Q: What does DFT-r2SCAN give for CaMgS2 (R-3m)?
A: The r2SCAN high-frequency relative permittivity is 4.80.

Q: What does DFT-r2SCAN give for monoclinic Ag2CdSiTe2Se2 (C2, #5)?
A: The r2SCAN high-frequency relative permittivity is 8.24.

Q: What does DFT-r2SCAN give for KTlGa2Te3 (C2/m)?
A: The r2SCAN high-frequency relative permittivity is 8.06.

Task: estimate the DFT-r2SCAN result for ThZrSe6 (Pm).
Answer: r2SCAN high-frequency relative permittivity 7.60